* GeAsS [C2/m]: DD-RSH-CAM with spin-orbit coupling calculated excess of the least direct gap over the band gap by DD-RSH-CAM 0.03 eV
* Na2Tl [I4/mmm]: r²SCAN formation energy -0.10 eV per atom
* LuPtSn [P-62m]: linear response in PBEsol electron-phonon coupling λ 0.28
* orthorhombic germanium disulfide [Fdd2]: r2SCAN+rVV10 net magnetic moment 0.00 μB per atom
* alpha-lithium aluminate [R-3m]: r2SCAN with independent particles and HSE06's gap Abbe number 88.7
* GeOF2 [Cc]: HSE06 calculated least direct gap 5.01 eV
* CaRhGeH [P4/nmm]: r²SCAN density 5.57 g/cm³, cohesive energy 4.20 eV/atom, states at Fermi level 0.188 per eV per atom
* CsWO3(OH) [P21/c]: PBEsol calculated least direct gap 3.90 eV
* LaNi2 [I4/mmm]: r²SCAN net magnetic moment 0.00 μB per atom
* CsHgCl [P4/nmm]: HSE06 calculated band gap 4.00 eV
* Rb2(NO2)Cl [Pmc21]: HSE06+D3 calculated band gap 4.28 eV
* Zr2In2Pb5C [P-3m1]: r²SCAN density 9.65 g/cm³, cohesive energy 4.08 eV/atom, states at Fermi level 0.417 per eV per atom
* HgSn2Br6 [C2/m]: r2SCAN+rVV10 static dielectric constant 37.7
* Na6As [R-3m]: PBEsol volume 27.5 Å³ per atom
* chromium aluminum carbide MAX phase: r²SCAN density 5.27 g/cm³, energy above competing phases -14 meV/atom, cohesive energy 4.68 eV/atom, states at Fermi level 0.43 per eV per atom [experiment: density 5.24 g/cm³ (theoretical density from lattice parameters)]
* CsCl-type CaPd: r²SCAN density 5.65 g/cm³, energy above competing phases 11 meV/atom, cohesive energy 3.75 eV/atom, states at Fermi level 0.33 per eV per atom
* NbZn2 [Fd-3m], element: Zn: PBEsol, harmonic root-mean-square displacement of Zn along one axis at 298 K by PBEsol 0.073 Å
* Cu3S2 [P-421m]: r²SCAN calculated band gap 0.00 eV
* TiCoBeAl [F-43m], temperature: 300, doping: 20: a constant relaxation time in r2SCAN Seebeck coefficient with 10²⁰ electrons per cm³ at 300 K from the bands alone -293 μV/K, Seebeck coefficient with 10²⁰ holes per cm³ at 300 K from the bands alone 320 μV/K
* SiHF [Pnma]: HSE06 calculated least direct gap 2.99 eV
* CaLa2GeCl4 [R-3m]: r2SCAN+rVV10 calculated Kane energy of the transition across the least direct gap 1.06 eV
* PdSnSe [P213]: r2SCAN+rVV10 density 8.07 g/cm³, cohesive energy 4.07 eV/atom, states at Fermi level 0.115 per eV per atom
* SrPtC3 [P6/mmm]: anisotropic Eliashberg theory in r2SCAN superconducting temperature by anisotropic Eliashberg theory in r2SCAN 0.0 K
* SrIr2As2 [I4/mmm]: r2SCAN+rVV10 volume 19.9 Å³ per atom
* LiSr2Sn3 [Pmmn]: r2SCAN+rVV10 spin polarisation of the current, negative for the minority spin 0.0 %, root-mean-square Fermi velocity 7.62 10⁵ m/s, lowest plasma frequency of any direction 1.02 eV, resistivity times mean free path 30.8 10⁻¹⁶ Ω m², resistivity times mean free path, along the best axis 18.3 10⁻¹⁶ Ω m², resistivity times mean free path, along the worst axis 276.1 10⁻¹⁶ Ω m²
* tetragonal zirconium dihydride: r²SCAN formation energy -0.63 eV per atom [experiment: formation enthalpy -0.5839 eV/atom (single crystal, 298 K)]
* ScOI (scandium oxyiodide) [Pmmn]: HSE06 calculated least direct gap 3.34 eV
* zavaritskite (BiOF) [P4/nmm]: r2SCAN, of the electrons alone, at long wavelengths birefringence 0.200, refractive index 2.141 [experiment: refractive index 2.213 (zavaritskite, at 589 nm)]
* SrPd5P3 [Cmcm]: r²SCAN calculated band gap 0.00 eV
* CaYHg2 [Fm-3m]: r²SCAN density 8.59 g/cm³, energy above competing phases 13 meV/atom, cohesive energy 2.39 eV/atom, states at Fermi level 0.57 per eV per atom
* HgO2 (mercury peroxide) [Pbca]: r2SCAN, of the electrons alone birefringence 0.611, refractive index 2.279
* LiSrP [P63/mmc]: r2SCAN+rVV10 (remark: without LO-TO splitting) highest zone-center phonon frequency 414 cm⁻¹